1. Ge(100)-(2×1), with one H on each dimer atom, reaction Ge-H* + Si2Cl6 → Ge-Si(SiCl3)Cl2* + HCl (ligand exchange on a hydrogen-ended surface; SiCl3 = trichlorosilyl), 1.28 nm² cell: RPBE//r2SCAN+rVV10 (remark: not checked against measurements) surface reaction barrier from the adsorbed reactant, E_act 1.80 eV, transition-state energy relative to the separated reactants 2.44 eV, backward barrier from the adsorbed products 1.00 eV, energetic span δE, max(Ej − Ei) with state j after state i, desorption included 2.44 eV
2. a-SiO2 with 4.1 F atoms/nm², etch step (*O)2SiF2 + ClF3(g) → (*O)SiF3 + *OClF2 (ClF3 breaking the Si-O back bond; once the site has reacted with 1 HF), cleavage of the 1.60 Å bond of the Si initially coordinated by F at 1.56 and 1.57 Å and O at 1.60 and 1.60 Å, cell area 1.45 nm²: HSE06-D3(BJ)//r2SCAN+rVV10 with a CCSD(T) cluster correction (remark: r2SCAN+rVV10 missed its lab check on barriers; a lower path may exist; one patch of a glass that a learned potential made; one site of one small amorphous model; the surface is metastable, as it has a lower form) E(TS) − E(adsorbed reactants) 0.83 eV, transition-state energy relative to the separated reactants 0.53 eV, reverse barrier 0.87 eV, effective barrier (largest energy rise from an earlier to a later state along the pathway) 0.83 eV
3. silicon (100)-(2×1) with a single bromine on each dimer atom, etch step (*Si)2(*SiBr)SiBr + F(g) → (*Si)2SiBrF + *SiBr• (F• breaking the Si-Si dimer bond), 1.18 nm² surface cell: RPBE//r2SCAN+rVV10 (remark: r2SCAN+rVV10 missed its lab check on barriers; a barrierless path may exist; a lower path may exist; its electronic state is in doubt; other bonds change too; semilocal DFT tends to lower or remove radicals' barriers; the etchant has already bound at the start; the path was followed in a higher electronic state; the saddle may be that of another motion) activation barrier from the start of the path 0.26 eV, transition-state energy relative to the separated reactants -2.36 eV
4. β-Si3N4(0001) substrate with reactive-site densities of 6.0 NH2/nm² and 6.0 NH/nm², reaction N-H* + VOCl3 → N-VOCl2* + HCl (first ligand exchange), 1.50 nm² surface cell: HSE06-D3(BJ)//r2SCAN+rVV10 with a ωB97M-V cluster correction (remark: r2SCAN+rVV10 missed its lab check on barriers) surface reaction barrier from the adsorbed reactant, E_act 0.59 eV, transition-state energy relative to the separated reactants -0.52 eV, backward barrier from the adsorbed products 0.46 eV, energetic span δE, max(Ej − Ei) with state j after state i, desorption included 0.59 eV